Calculated properties

With DFT-r2SCAN, we obtain for HZO (Pc) a smallest first-neighbour distance of zirconium of 2.049 Å and a distance from zirconium to the furthest atom in its first coordination sphere of 2.260 Å.